{"formula": "methyl-functionalized amorphous SiO2 (model of SiOCH) with 2.8 Si-CH3/nm² and 1.4 OH/nm²", "case": "reaction [C4H12NSi]* + CoCp(CO)2 → [C4H12NSi]Co(C5H5)(CO)* + CO (CoCp(CO)2 = dicarbonyl(cyclopentadienyl)cobalt) at a full inhibitor layer of bis(dimethylamino)dimethylsilane (bound by SiMe2(NMe2)2 + H* → SiC4H12N* + C2H7N; 0.7 per nm²), 1.45 nm² supercell", "xc": "rev-vdW-DF2//r²SCAN+rVV10", "remark": "not checked against measurements; one patch of a glass that a learned potential made; the slab may have a lower form", "transition-state energy (relative to the separated reactants) [eV]": 1.31, "activation barrier (from the adsorbed state) [eV]": 1.82, "reaction energy (from the separated reactants to the adsorbed products) [eV]": 1.20, "reaction energy (from the separated reactants to the separated products) [eV]": 1.21}
{"formula": "clean Mo(110)", "case": "reaction [C6H5N]H* + Ru(EtCp)2 → [C6H5N]Ru(EtCp)* + EtCpH (Ru(EtCp)2 = bis(ethylcyclopentadienyl)ruthenium) at a full inhibitor layer of aniline (bound by aniline → C6H6N* + ½ H2; 2.6 per nm²), 1.54 nm² supercell", "xc": "r²SCAN+rVV10", "remark": "not checked against measurements", "transition-state energy (relative to the separated reactants) [eV]": 2.87, "activation barrier (from the adsorbed state) [eV]": 3.68, "reaction energy (from the separated reactants to the adsorbed products) [eV]": 2.65, "reaction energy (from the separated reactants to the separated products) [eV]": 1.82}
{"formula": "clean TiN (100) facet", "case": "reaction [C2H3O2]* + Mo(NtBu)2(NMe2)2 → NMe2* + [C2H3O2]Mo(NtBu)2(NMe2)* (Mo(NtBu)2(NMe2)2 = bis(tert-butylimido)bis(dimethylamido)molybdenum) at a full inhibitor layer of acetic acid (bound by AcOH → C2H3O2* + ½ H2; 5.6 per nm²), less one molecule per cell,, 1.78 nm² supercell", "xc": "rev-vdW-DF2//r²SCAN+rVV10", "remark": "not checked against measurements; other bonds change too", "transition-state energy (relative to the separated reactants) [eV]": 1.38, "activation barrier (from the adsorbed state) [eV]": 2.33, "reaction energy (from the separated reactants to the adsorbed products) [eV]": 0.16}
{"formula": "a-Si3N4 with 4.3 NH2/nm² and 4.3 NH/nm²", "case": "reaction [C2H3O2]* + Mo(PhEt)2 → [C2H3O2]Mo(PhEt)* + PhEt (Mo(PhEt)2 = bis(ethylbenzene)molybdenum) at a full inhibitor layer of acetic acid (bound by AcOH + NH2* → C2H3O2* + NH3; 4.3 per nm²), 1.16 nm² supercell", "xc": "r²SCAN+rVV10", "remark": "not checked against measurements; from a constrained structure, not a true saddle; its edge-sharing tetrahedra may be unusually reactive; one patch of a glass that a learned potential made; the slab has a lower form; the top may be a constrained point on the way into the layer", "transition-state energy (relative to the separated reactants) [eV]": 1.51}